Computed values

An O atom (bonded to 1 Ga and 2 Zn; to 1 Ga and 3 Zn without the defect; 2.71 Å from the defect) at an O vacancy (charge 0; the missing O was bonded to 1 In, 1 Ga and 1 Zn; nearest metals In at 1.6 Å, Ga at 1.7 Å, Zn at 2.2 Å, Zn at 3.0 Å and Ga at 3.6 Å) in InGaZnO4 (amorphous) was studied in LAK on r2SCAN geometries (remark: such values missed their lab check; a learned potential made the glass), where its C_Q(¹⁷O) equals 3.16 MHz.
Within DFT-r2SCAN, an O atom (bonded to 1 In and 2 Ga; 3.37 Å from the defect) at an O vacancy holding one H (charge -1; as H on metal; the missing O was bonded to 2 In and 1 Ga; nearest metals Ga at 1.8 Å, In at 1.8 Å, In at 2.0 Å, Ga at 3.2 Å and Ga at 3.2 Å) in amorphous In-Ga-Zn-O (In:Ga:Zn = 1:3:2) (remark: such values missed their lab check; a learned potential made the glass; it may ionize in a larger cell; metals trap two of the electrons, and in HSE06 such forms are almost never as stable as charge +1) is found to have a C_Q(¹⁷O) of 4.41 MHz and an asymmetry parameter η of the electric field gradient tensor of 0.60.